- pristine monoclinic HfO$_2$(001), F atom (in C4F4; bonded to C, and to Hf of the surface) of reacted hexafluorobutadiene (split into C4F4 (on Hf and O) and 2 × F (on Hf)), adsorbed at a surface density of 0.95 × 10¹⁴ per cm²: HSE06 ΔSCF on r2SCAN+rVV10 geometries (remark: not checked against measurements; the surface is metastable, as it has a lower form; other products may be lower) F 1s BE shift from gas-phase C$_4$F$_6$ F bonded to C with a 1.31 Å F–C bond -3.26 eV